Calculated properties

Formula	Space group	Case	lab value	Method	Remark	Electron affinity χ [eV]
SnGeSeTe	P4mm	(110) slab, d$_{slab}$ = 5.9 Å	-	GGA-PBEsol	-	3.4
M'-yttrium tantalate	-	(010) slab, d$_{slab}$ = 16.3 Å	-	AM05	-	3.3
cadmium selenide	P6$_{3}$/mmc	(11$\bar{2}$0) slab, d$_{slab}$ = 6.1 Å	CdSe (P63mc): electron affinity 4.95 eV (approximate value)	GGA-PBEsol	-	5.2
SnSiO4	Cmmm	(010) surface, 12.9 Å film	-	GGA-PBEsol	-	5.8
indium arsenide	-	thin film exposing the (110) face, thickness ≈ 11 Å, Sb substituted for the outermost As	-	HSE	-	3.8
Ge$_{2}$Bi$_{2}$InGaSe$_{8}$	-	2D sheet	-	HSE	doubtful	4.8
hafnium silicate	Cmmm	(010) slab, d$_{slab}$ = 16.3 Å	-	MS2	-	5.6
In$_{3}$AsSb$_{2}$	Imm2	(010) slab, d$_{slab}$ = 6.8 Å	-	GGA-PBEsol	-	4.5
HfZr$_{2}$Se$_{6}$	R$\bar{3}$	2D sheet, thickness of 2 layers	-	DFT-LDA	-	5.4
Ga2AlAs3	P3m1	(11-20) surface, 8.1 Å film	-	GGA-PBE	-	4.0
SnGePI	Pmn2$_{1}$	2D sheet, layer count 1	-	HSE06@PBE	-	3.9
wurtzite ZnS	P63mc	(10-10) surface, 9.8 Å film	ZnS (cubic, F-43m): electron affinity 3.9 eV (298 K)	HSE06@PBE	-	3.3
HgZnSSe	P3m1	(11-20) surface, 6.0 Å film	-	GGA-PBEsol	-	4.2
tantalum pentoxide	Cmmm	(010) slab, d$_{slab}$ = 6.5 Å	Ta2O5 (phase not stated): electron affinity 3.2 eV	GGA-PBEsol	-	3.7
InGaSe2	C2/m	sheet, 3 layers	-	PBE+D3(BJ)	-	4.3
Pb$_{4}$SnSe$_{5}$	R$\bar{3}$m	(11$\bar{2}$0) slab, d$_{slab}$ = 8.6 Å	-	GGA-PBE	-	3.7
Bi$_{2}$Sb$_{2}$S$_{3}$Te$_{3}$	Cm	(010) slab, d$_{slab}$ = 6.2 Å	-	r²SCAN	doubtful: the cell's symmetry or starting geometry may have kept it from a lower structure	4.6
MgMnS2	Cm	(010) surface, 3.6 Å film	-	GGA-PBE	not the ground state	4.0
vacancy-ordered double perovskite Cs2SnCl6	Fm-3m	(110) surface, 7.3 Å film	-	PBEsol+D3(BJ)	-	4.0
BaSeS$_{3}$	P2$_{1}$/m	(001) slab, d$_{slab}$ = 13.6 Å	-	GGA-PBEsol	-	3.9
hexagonal yttrium oxide	P$\bar{3}$m1	(11$\bar{2}$0) slab, d$_{slab}$ = 7.3 Å	Y2O3 (Ia-3): electron affinity 1.84 eV	RPBE	-	1.0
TiVO$_{4}$	Pmn2$_{1}$	(010) slab, d$_{slab}$ = 3.7 Å	-	r²SCAN	-	4.7
GeBi2Te4	R3m	sheet, 1 layer	-	rVV10	doubtful	5.1
hydrophilite (calcium chloride)	-	(010) slab, d$_{slab}$ = 9.6 Å	-	GGA-PBEsol	-	2.5